At the r2SCAN meta-GGA level, NiCo₅Mn₆ in Immm shows a states at the Fermi level of 0.68 per eV per atom. According to r2SCAN meta-GGA, Pu₃SrRb₂O₁₂ in P-1 has a hole mass (at 12° from [1−10]) of 8.5 m_e and a hole mass (at 17° from [11−1]) of 21 m_e. According to r2SCAN meta-GGA, IrZr₆C₄ in Cmcm has a states at Fermi level with spin-orbit coupling of 0.26 per eV per atom and a cohesive energy with spin-orbit coupling of 7.35 eV/atom. According to r²SCAN+rVV10, SiAsS in P-1 has a hole density of states mass of 1.6 m_e, an effective density of valence states at 300 K of 5.1e+19 per cm³ and a distance to the next valence band of 1.37 eV. According to r2SCAN meta-GGA, Mn3FeSi4 in R3 has an electrons per atom (filled shells, Mn 3d) of 6.0, a band centre from the Fermi level (filled shells, Mn 3d) of -2.49 eV, an electrons per atom (filled shells, Fe 3d) of 7.0, a band centre from the Fermi level (filled shells, Fe 3d) of -2.48 eV, an electrons per atom (filled shells, Si 3p) of 2.9 and a band centre from the Fermi level (filled shells, Si 3p) of -4.88 eV. At the r2SCAN meta-GGA level, Zr2ZnN in P63/mmc shows a width of hyperbolic range of 0.02 eV and a mean interband ε2 from 800 to 2500 nm of 26. At the r2SCAN meta-GGA level, α-calcium tetrahydroborate in Fddd shows a hole mass (along a) of 1.1 m_e, a hole mass (along c) of 1.3 m_e and a hole mass (along b) of 2.2 m_e. According to r²SCAN+rVV10, BaSeS2 in C2/c has a mean Bader charge (Ba) of 1.47 e, a mean Bader charge (Se) of -0.01 e and a mean Bader charge (S) of -0.73 e.